DFT results

Fe4Co5Al3 in Imm2
functional: EAM (force field)
transverse elastic wave velocity in the polycrystal: 3.156 km/s
θ_D from elastic constants: 457.3 K

VSn₂O₆ in C2/m
functional: MACE-MPA-0 (machine-learned potential)
transverse elastic wave velocity in the polycrystal: 3.107 km/s
θ_D from elastic constants: 447.8 K